Computed values

LAK on r2SCAN geometries run on In2O3 in the amorphous phase, O atom (bonded to 4 In; 3.65 Å from the defect) at an O vacancy holding one H (charge +1; as H on metal; the missing O was bonded to 3 In; nearest metals In at 1.9 Å, In at 2.0 Å, In at 2.9 Å, In at 3.6 Å and In at 3.7 Å) (remark: such values missed their lab check; a learned potential made the glass; the sign means little, as η is near 1) finished: quadrupole coupling C_Q of ¹⁷O = -1.52 MHz
PBE0-D3(BJ) on r2SCAN+rVV10 geometries run on InGaZnO4 glass, reaction Ga-O + HF → Ga-F + H-O of one molecule with one Ga-O bond, at one 1.84 Å bond picked for a low transition state, with the attacked Ga bonded to 4 O, and the leaving O to 3 Ga at angles of 114° and 152° to the bond (remark: a learned potential made the glass; the molecule falls apart with no barrier; the attacked bond doesn't fully break) finished: calculated gap of the cell at Γ (in the product) = 3.37 eV
HSE06+D3(BJ)//r2SCAN+rVV10 run on single Cu adatom on Si(111), with one CH3 on each top Si atom, unreacted with the surface (remark: the same calculation in r2SCAN+rVV10 missed its lab check; an atom lies within the surface) finished: binding energy against the free atom (positive if bound) = 1.81 eV
r2SCAN+rVV10 run on Ti adatom on free-standing single-layer 1H-MoS2 with a 21.8° tilt boundary of 5- and 7-fold rings containing S-S bonds (remark: this method missed its lab check) finished: binding energy (at its deepest site, against the free atom, positive if bound) = 7.00 eV, energy relative to bulk Ti (at its deepest site) = -2.13 eV, energy relative to an adatom on the pristine sheet (at its deepest site) = -4.56 eV
HISS run on wurtzite GaN (space group P63mc), Cu on Ga's site, net spin 2 μB at charge 0 and 1 μB at charge -1 (remark: this method missed its lab check) finished: transition level above valence band (0/-1) = 1.10 eV, transition level below conduction band (0/-1) = 2.96 eV
scalar-relativistic Hartree-Fock run on isolated neutral Al–Bi diatomic system, lowest electronic state found, spin-unrestricted (remark: unlike r2SCAN's) finished: net number of unpaired spins (0.25 Å apart) = 0.00, net number of unpaired spins (0.3 Å apart) = 0.00, net number of unpaired spins (0.35 Å apart) = 0.00, net number of unpaired spins (0.6 Å apart) = 2, net number of unpaired spins (2 Å apart) = 2
HSE06 ΔSCF run on SiO2/GaN stack with interfaces on the polar GaN faces, Ga atom (bonded to 3 N at 2.02 to 2.06 Å and 1 Si at 2.62 Å; 1.6 Å from the defect's centre; 0.3 Å into the GaN from the interface at the Ga face (0001) of GaN) at an O vacancy (charge 0; 1.2 Å into the amorphous SiO2 from the interface at the Ga face (0001) of GaN) in a stack (remark: atoms' shifts narrowly missed their lab check; one small model of the interface) finished: core-level Ga 2p binding-energy shift (relative to the same atom without the defect) = -0.16 eV
r2SCAN-D4/SMD//B3LYP-D4 run on aqueous-phase reaction of HF2⁻ with Si(OH)3-SiH3 (Si cluster model) that breaks the Si-Si bond, 1 further explicit water, etchant at 1 mol/L, associative path (remark: this method missed its lab check; the change with temperature is unreliable; with so few waters the separated reactants lie too high, so the etchant seems too reactive) finished: log10 of the Eyring rate per bond in s⁻¹ (80 °C, 1 mol/L of etchant) = 4.1
r2SCAN-D4//ωB97X-D3(BJ) run on the gas-phase dissociative electron attachment e⁻ + ZnH(SiMe3) → Zn(SiMe3)⁻ + H (remark: not checked against measurements) finished: thermochemical threshold energy at 0 K = 2.38 eV
LDA run on polar orthorhombic (Pca21) Hf0.5Zr0.5O2 with Ta on 6.25% of the cation sites and N on 3.12% of the anion sites, stress-free, one quasi-random Hf15Zr15Ta2O62N2 cell (remark: not checked against measurements) finished: Hill bulk modulus = 235 GPa, Hill shear modulus = 116 GPa
r2SCAN run on rhombohedral LaAlO3 (space group R-3c), N on O's site, charge -1, atom: O with 2 Al at 1.89 to 1.92 Å and 4 La at 2.52 to 2.84 Å, 3.8 Å from the defect finished: Bader charge of O (ground state) = -1.55 e, change in the Bader charge of O (from the perfect crystal) = 0.00 e
r2SCAN on HSE06 geometries run on α-Al2O3, complex formed by nitrogen incorporated on the oxygen sublattice and an aluminum monovacancy, charge -1, spin 1/2, about C1 symmetry, nucleus: Al with 5 O at 1.82 to 2.02 Å and 1 N at 2.00 Å, 2.0 Å from the atom with the most spin (remark: the isotropic part lacks core polarization) finished: isotropic ²⁷Al hyperfine coupling a = -23.7 MHz, axial ²⁷Al hyperfine coupling b (A∥ = a + 2b) = 1.28 MHz